Simulation summary

R-3m AgScO$_2$ (01-12) grown on Pnma BaCl$_2$ (100) was studied in r²SCAN+rVV10, where its W$_{sep}$ equals 0.476 J/m², its shortest distance across the interface equals 2.61 Å and its interface dipole Δ equals -0.448 eV.
Fm-3m CaS (100) grown on P31c Ge$_3$N$_4$ (10-10), fit 2 was studied in r²SCAN+rVV10, where its W$_{sep}$ equals 1.21 J/m², its shortest distance across the interface equals 2.19 Å and its interface dipole Δ equals -0.872 eV.
Within r²SCAN+rVV10, Pa-3 RuSe$_2$ (100) grown on C2/m Ga$_2$O$_3$ (100) is found to have a W$_{sep}$ of 0.460 J/m², a shortest distance across the interface of 2.82 Å and an interface dipole Δ of -0.437 eV.
P2$_1$/c HfO$_2$ (10-1) grown on Pmn2$_1$ Ag$_3$PS$_4$ (110) was studied in r²SCAN+rVV10, where its W$_{sep}$ equals 0.612 J/m², its shortest distance across the interface equals 2.28 Å and its interface dipole Δ equals -0.479 eV.
Na(110) on SrHfO3(001) (orthorhombic perovskite structure) was studied in r²SCAN+rVV10 (remark: this method failed a lab check: a work of adhesion's change between two substrates), where its W$_{sep}$ equals 0.730 J/m², its adhesion work (no more than twice the surface energy of the metal) equals 0.526 J/m² and its Young's contact angle equals 0 deg.
Within r²SCAN+rVV10, Pa-3 PtAs$_2$ (100) grown on C2/m Ga$_4$GeO$_8$ (001) is found to have a W$_{sep}$ of 1.17 J/m², a shortest distance across the interface of 1.76 Å and an interface dipole Δ of -0.962 eV.
Within r²SCAN+rVV10, I4/mmm TiAl$_3$ (001) grown on Fm-3m PbS (100) (remark: this method failed a lab check: work of separation) is found to have a W$_{sep}$ of 1.84 J/m².
Within r²SCAN+rVV10, Fm-3m Ag(111) on Fd-3m La2Hf2O7(110) (remark: this method failed a lab check: work of separation) is found to have a W$_{sep}$ of 0.560 J/m².